Crystal; Case; Theory; Remark; ΔEB(O 1s, initial state) with respect to the pristine-film O average [eV]; Initial-state contribution to the O 1s binding energy shift, referenced to the same atom with no defect present [eV]
amorphous InGaZnO4 of low density (5.24 g/cm³); "O atom (bonded to 1 In, 1 Ga and 1 Zn; 3.49 Å from the defect) at an O vacancy holding one H (charge +1; as H on metal; the missing O was bonded to 1 In, 1 Ga and 1 Zn; nearest metals Ga at 1.5 Å, Zn at 2.4 Å, In at 3.3 Å, Zn at 3.4 Å and Zn at 3.4 Å)"; DFT (r2SCAN); "not checked against measurements; a learned potential made the glass; without the cell's charged background, about 0.2 eV higher per unit of positive charge; with the core hole its sign may differ"; -0.23; -0.15